First-principles data

tetragonal NbAs (I41md, #109), (110) slab, 3.6 Å film by DFT-LDA (remark: doubtful: it includes the strain energy of another functional's geometry) => surface energy 2.1 J/m²
rhombohedral Mg4ZnO5 (R-3m, #166), aluminum-on-zinc substitution, 1 in 4 by DFT (PBE) => lattice constant a 3.028 Å, lattice constant c 36.91 Å, mean distance from the doped site to its 6 nearest neighbours 2.011 Å, change in volume per atom 0.681 %